MACE-MPA-0 (machine-learned potential) predicts that CaSSeY (R3m, rhombohedral) has an isotropic shear modulus μ (Hill approximation) of 42.87 GPa, a Young's modulus (Voigt–Reuss–Hill average) of 105.7 GPa, a stiffness matrix element C11 of 121.2 GPa, a stiffness matrix element C12 of 31.80 GPa, a stiffness matrix element C13 of 46.38 GPa and a stiffness matrix element C33 of 101.6 GPa.
MACE-MPA-0 (machine-learned potential) gives AsScTe (Pnma, orthorhombic) an isotropic shear modulus μ (Hill approximation) of 36.14 GPa, a Young's modulus (Voigt–Reuss–Hill average) of 89.72 GPa, a ν (Hill average) of 0.241, a longitudinal acoustic velocity (polycrystalline average) of 4.193 km/s, a vt (polycrystal) of 2.449 km/s and a Debye temperature from elastic constants of 285.4 K.
PET-OMat-S (machine-learned potential) predicts that Sb₃Sc₄Te (Cmmm, orthorhombic) has an isotropic shear modulus μ (Hill approximation) of 33.17 GPa, a Young's modulus (Voigt–Reuss–Hill average) of 85.00 GPa, a ν (Hill average) of 0.281, a longitudinal acoustic velocity (polycrystalline average) of 4.465 km/s, a vt (polycrystal) of 2.463 km/s and a Debye temperature from elastic constants of 277.5 K.
PET-OMAD-S (machine-learned potential) gives MoSiTi (Pnma, orthorhombic) an isotropic shear modulus μ (Hill approximation) of 106.0 GPa, a Young's modulus (Voigt–Reuss–Hill average) of 266.0 GPa, a ν (Hill average) of 0.254, a longitudinal acoustic velocity (polycrystalline average) of 7.094 km/s, a vt (polycrystal) of 4.072 km/s and a Debye temperature from elastic constants of 547.5 K.